DFT results

AuFe4V in F-43m by r2SCAN meta-GGA => average Bader volume of V 11.3 Å3, average Bader volume of Fe 11.9 Å3, average Bader volume of Au 20.1 Å3
AgGa4Te7 in Pmn21 by r²SCAN+rVV10 => average Bader volume of Ag 30.1 Å3, average Bader volume of Ga 18.2 Å3, average Bader volume of Te 41.6 Å3
CoSbAs in P21/c by r2SCAN meta-GGA => average Bader volume of Co 12.0 Å3, average Bader volume of Sb 21.7 Å3, average Bader volume of As 18.9 Å3
Al3CuLa2 in Fmmm by r2SCAN meta-GGA => average Bader volume of La 24.2 Å3, average Bader volume of Cu 23.9 Å3, average Bader volume of Al 24.3 Å3
AgBa4 in I4/m by r2SCAN meta-GGA => average Bader volume of Ba 52.3 Å3, average Bader volume of Ag 50.3 Å3
CoCu3O16P4 in Pm by r²SCAN+U => average Bader volume of Cu 10.0 Å3, average Bader volume of Co 8.4 Å3, average Bader volume of P 2.8 Å3, average Bader volume of O 14.9 Å3
GeSc2Te in R-3m by r2SCAN meta-GGA => average Bader volume of Sc 12.0 Å3, average Bader volume of Ge 32.3 Å3, average Bader volume of Te 37.4 Å3
Pt4SrZn8 in I4/mmm by r2SCAN meta-GGA => average Bader volume of Sr 17.1 Å3, average Bader volume of Pt 21.0 Å3, average Bader volume of Zn 13.8 Å3
As2CuMgO7 in P2_1/c by r²SCAN+U => average Bader volume of Cu 10.3 Å3, average Bader volume of Mg 4.9 Å3, average Bader volume of As 7.4 Å3, average Bader volume of O 14.5 Å3
Au2CsSbSe4 in I222 by r²SCAN+rVV10 => average Bader volume of Cs 37.9 Å3, average Bader volume of Au 29.5 Å3, average Bader volume of Sb 22.0 Å3, average Bader volume of Se 33.8 Å3
Br6PoTl2 in P2_1/c by r²SCAN+rVV10 => average Bader volume of Tl 31.9 Å3, average Bader volume of Po 20.5 Å3, average Bader volume of Br 36.3 Å3
Sc3Zr2Ag3 in Immm by r2SCAN meta-GGA => average Bader volume of Sc 12.6 Å3, average Bader volume of Zr 23.3 Å3, average Bader volume of Ag 27.6 Å3